{"compound": "rhombohedral LiK2BiF6", "space_group": "R-3", "method": "HSE06 hybrid DFT", "lowest optical phonon at the zone centre (negative if imaginary) [cm⁻¹]": -25.28}
{"compound": "hexagonal Rb2AgAuTe2", "space_group": "P-6m2", "system": "same cell size and shape as K2AgAuTe2", "method": "MACE-MPA-0 (machine-learned potential)", "lowest optical phonon at the zone centre (negative if imaginary) [cm⁻¹]": 32.12}
{"compound": "HfTiN2S", "space_group": "I4mm", "system": "+1% biaxial strain in the (001) plane", "method": "PET-OMAD-S (machine-learned potential)", "lowest optical phonon at the zone centre (negative if imaginary) [cm⁻¹]": 64.35}
{"compound": "triclinic CaMg3Ta2N6", "space_group": "P1", "method": "r2SCAN meta-GGA", "lowest optical phonon at the zone centre (negative if imaginary) [cm⁻¹]": 135.5, "mean electronic relative permittivity": 4.935, "long-wavelength refractive index (mean over directions)": 2.221}